Computed values

4H-SiC in P63mc, interstitial Zn, 4H polytype, charge +2 | PBEsol (partly with r2SCAN force constants) + T-matrix (remark: not checked against measurements; the defect's scattering is probably a little low; a charged defect's resonance can depend on the cell's size) | lowest resonant phonon-scattering frequency (sharp or broad, from the scattering phase shifts) 5.2 THz
α-Al2O3 in R-3c, interstitial Fe, charge +3, 1 unpaired electron | PBEsol (partly with r2SCAN force constants) + T-matrix (remark: not checked against measurements; the defect's scattering is probably a little low; a charged defect's resonance can depend on the cell's size; leaves out scattering by the defect's spin or reorientation; sensitive to a small gap between the defect's levels) | lowest resonant phonon-scattering frequency (sharp or broad, from the scattering phase shifts) 5.9 THz
rock salt magnesium monoxide, Ce-on-Mg substitution (Ce_Mg), defect charge of +2 | r2SCAN + T-matrix (remark: not checked against measurements; the defect's scattering is probably a little low; a charged defect's resonance can depend on the cell's size) | lowest resonant phonon-scattering frequency (sharp or broad, from the scattering phase shifts) 4.2 THz
IGZO (ZnInGaO4) in R3m, Sb-on-In substitution (Sb_In), ordered structure, +2 charge state | HSE06 (partly with r2SCAN force constants) + T-matrix (remark: not checked against measurements; the defect's scattering is probably a little low; a charged defect's resonance can depend on the cell's size; the real, disordered material conducts heat much less well) | lowest resonant phonon-scattering frequency (sharp or broad, from the scattering phase shifts) 2.6 THz